Formula, System, Theory, Crystallographic density [g/cc], Effective polar phonon frequency for E ⊥ c [cm-1], Effective polar phonon frequency parallel to c [cm-1]
wurtzite-type Ga₀.₇₅Sc₀.₂₅N with lanthanum substituted on 4.17% of the cation sites, "0 GPa, Ga₃₄Sc₁₂La₂N₄₈ quasirandom supercell, single configuration", r2SCAN+rVV10, 5.414, 517, 447